Simulation summary

According to SevenNet-l3i5 (machine-learned potential), BaAgPbGa2 (space group Imm2) has an isotropic shear modulus μ (Hill approximation) of 12.74 GPa, a VRH Young's modulus of 34.82 GPa, a Poisson's ratio (Hill) of 0.367, a longitudinal sound velocity v_l (polycrystalline) of 2.863 km s⁻¹, a transverse sound velocity v_t of the polycrystalline aggregate of 1.313 km s⁻¹ and a Debye temperature from elastic wave velocities of 147.6 K.
At the r²SCAN level, ordered Zr0.25Ti0.75V2N (space group I4mm) shows a density of states N(E) averaged over approximately E_F ± 0.4 eV of 0.784 states/eV per atom.
According to MACE-MPA-0 (machine-learned potential), Al2Hf2O7 (space group C2/m) has a ΔE_f of -3.26 eV per atom.
At the GGA-PBEsol level, L12 Fe3Ga (space group Pm-3m) shows a bulk modulus B_0 of 189 GPa.
At the r²SCAN level, Mo2WCo5Ni4 (space group Pmm2) (at 4 GPa) shows a density of states N(E) averaged over approximately E_F ± 0.4 eV of 1.079 states/eV per atom.
According to PBEsol+DMFT, MgLaNi2Sb2 (space group P-3m1) has a calculated band-gap energy of 0.00 eV.
According to GGA-PBEsol, ordered MgGa0.5Al1.5O4 (space group R3m) (under biaxial strain of -1.2% in the (10-10) plane) has an electron effective mass of 0.35 mₑ.
At the r2SCAN+SOC level, Ta3MoC4 (space group I4/mmm) shows a cell volume per atom of 10.9 Å3/atom.